* trigonal ordered CdSe₀.₇₅Te₀.₂₅ (space group P3m1, #156): DFT (PBEsol) ΔE_f -0.51 eV per atom
* tetragonal Ru₂YSiP (space group I4mm, #107): HISS (remark: without LO-TO splitting) highest-frequency Γ mode without LO–TO splitting 439 cm⁻¹
* orthorhombic GaPdLa₂ (space group Amm2, #38): DFT (PBEsol) (remark: doubtful) electron-phonon coupling parameter 1.518, electron mean free path λ (300 K) 0.942 nm
* AuCuIn2Te4 (space group I-42m): PET-OMat-S (machine-learned potential) VRH shear modulus G 16.10 GPa, isotropic Young's modulus in the Voigt–Reuss–Hill (VRH) scheme 42.82 GPa, elastic constant C11 55.43 GPa, elastic constant C12 36.00 GPa, elastic constant C13 35.53 GPa, elastic constant C33 53.03 GPa
* orthorhombic ordered HgS₀.₄Te₀.₆ (space group Imm2, #44): DFT (r2SCAN) minimum optical phonon frequency ω_min at the Γ point (imaginary modes negative) 14.00 cm⁻¹
* orthorhombic ordered BeHgS₀.₅Te₁.₅ (space group Pmm2, #25), -3% biaxial strain in the (001) plane, other dimensions held: hybrid DFT (HSE06) mean NN distance 2.459 Å, distance from mercury to the closest atom in its first coordination shell 2.537 Å, maximum first-shell bond length around mercury 2.750 Å
* orthorhombic MgS₂ (space group Pnnm, #58): DFT (r2SCAN) θ_D^el 467.6 K
* tetragonal Ga₂MgSiN₄ (space group I4̄2m, #121), +1.5% biaxial strain in the (001) plane: PET-MAD-S 1.6 (machine-learned potential) orientation-averaged phonon thermal conductivity at 300 K 71.64 W m-1 K-1, lattice thermal conductivity κ_⊥ (normal to c) at 300 K 75.00 W m-1 K-1, κ_L,c(300 K) 64.93 W m-1 K-1, lattice thermal conductivity (κ_xx + κ_yy + κ_zz)/3 at 300 K with one isotope per element 76.38 W m-1 K-1
* orthorhombic ordered KNa₀.₅Li₀.₅Te₀.₅Se₀.₅ (space group I2₁2₁2₁, #24): optB88-vdW ΔE_f -1.17 eV per atom
* BaCoSiO6 (space group P312): DFT (PBEsol) (remark: not the ground state) VRH shear modulus G 44.10 GPa, isotropic Young's modulus in the Voigt–Reuss–Hill (VRH) scheme 117.0 GPa, elastic constant C11 211.7 GPa, elastic constant C12 104.9 GPa, elastic constant C13 64.98 GPa, elastic constant C33 146.9 GPa
* Y3AlN (space group Pm-3m), +0.8% biaxial strain in the (111) plane: DFT (r2SCAN) out-of-plane (c-axis) ρλ product 22.54 10⁻¹⁶ Ω m², total energy per atom referenced to zero strain 1.808 meV/atom, avg. in-plane stress (+ = tension) 1.635 GPa
* orthorhombic AlCuCoTi (space group Pmm2, #25): HSE12 electronic DOS in a window of about ±0.2 eV centered on the Fermi energy 0.477 states/eV per atom, mean magnitude of the group velocity on the Fermi surface 4.789 10⁵ m/s
* LaIrH6 (space group R-3m), +2.4% biaxial strain in the (11-20) plane, other dimensions held: hybrid DFT (HSE06) calculated direct band gap 4.096 eV
* monoclinic ordered YAgSe₀.₅S₁.₅ (space group Cm, #8): DFT (r2SCAN) calculated band gap 2.34 eV
* monoclinic La₆Te₄SO (space group C2/m, #12): DFT (r2SCAN) distance from oxygen to the closest atom in its first coordination shell 2.669 Å, maximum first-shell bond length around oxygen 2.761 Å
* tetragonal TiCu₂Au₂S₄ (space group I4̄2m, #121): GW (G0W0 from r2SCAN) calculated band gap 1.29 eV
* trigonal Al₂InN₃ (space group P3m1, #156), +1.5% biaxial strain in the (10-10) plane: r2SCAN+D4 (remark: doubtful) ε_∞ (isotropic average) 5.229, orientationally averaged refractive index in the long-wavelength limit 2.287
* hexagonal TiHf₅S₆ (space group P6̄2m, #189), +2% biaxial strain in the (0001) plane: r2SCAN+SOC V/N 17.2 Å³ per atom
* Sc3InN4 (space group Pm-3m), at 5 GPa: MACE-MPA-0 (machine-learned potential) V/N 11.5 Å³ per atom
* monoclinic ordered W₀.₅Mo₀.₅Al (space group Pm, #6): TM V/N 15.0 Å³ per atom
* monoclinic NiTiZr₂Si₄ (space group Pm, #6): rMS-RPBEl (remark: doubtful: it includes the strain energy of another functional's geometry) ΔE_f -0.60 eV per atom
* trigonal Re₂CaO₈ (space group P3̄m1, #164): PET-OMat-S+D3(BJ) (machine-learned potential) VRH shear modulus G 19.40 GPa, isotropic Young's modulus in the Voigt–Reuss–Hill (VRH) scheme 46.03 GPa, elastic constant C11 78.06 GPa, elastic constant C12 20.58 GPa, elastic constant C13 15.46 GPa, elastic constant C33 18.38 GPa
* W4Cr (space group I4/m): DFT (r2SCAN) theoretical density 17.33 g/cm^3, mean NN distance 2.670 Å, lattice parameter a 6.958 Å, lattice parameter c 3.117 Å, mean distance between the tungsten site and the 14 closest atoms 2.877 Å
* rhombohedral AlAu₂Ca (space group R3̄m, #166): WC electronic DOS in a window of about ±0.2 eV centered on the Fermi energy 0.434 states/eV per atom, mean magnitude of the group velocity on the Fermi surface 8.397 10⁵ m/s
* orthorhombic InPdPtZr (space group Imm2, #44): hybrid DFT (HSE06) V/N 17.8 Å³ per atom
* zeta′-SnAu₅: DFT-LDA (remark: without LO-TO splitting) highest-frequency Γ mode without LO–TO splitting 167 cm⁻¹
* Pt10InGa (space group C2/m): OFR2 ΔE_f -0.26 eV per atom
* SiGe (space group P63mc): DFT (PBEsol) calculated band gap 0.42 eV; vs measured: Si0.5Ge0.5 (alloy, amorphous): optical gap 1.45 eV (film, hydrogenated a-Si,Ge:H, about 50 at.% Ge, glow discharge, Tauc plot)
* orthorhombic ordered Ga₀.₂₅Al₀.₇₅As₀.₂₅Sb₀.₇₅ (space group Amm2, #38): hybrid DFT (HSE06) calculated direct band gap 0.505 eV
* Ni2AgGa (space group I4/mmm): DFT (r2SCAN) ΔE_f -0.05 eV per atom
* monoclinic Ag₂BeI₃Br (space group Cm, #8): GFN1-xTB (tight binding) bulk elastic modulus 19 GPa
* tetragonal CaC₂ (space group P4₂/mnm, #136): r2SCAN+rVV10 minimum optical phonon frequency ω_min at the Γ point (imaginary modes negative) -82.75 cm⁻¹